Computed values

Compound, Symmetry, Method, Result
Mo6ZnSi, "Pm-3, #200", r²SCAN, plasma energy ħω_p 4.48 eV; root-mean-square Fermi velocity 5.29 ×10⁵ m/s; ρλ 13.2 ×10⁻¹⁶ Ω m²
La5CoAg, C2/c, r²SCAN, plasma energy ħω_p 1.84 eV; root-mean-square Fermi velocity 2.09 ×10⁵ m/s; ρλ 32.8 ×10⁻¹⁶ Ω m²; lowest plasma frequency ωp 1.54 eV; highest plasma frequency ωp in any direction 2.10 eV; ρλ along the most favorable axis 25.9 ×10⁻¹⁶ Ω m²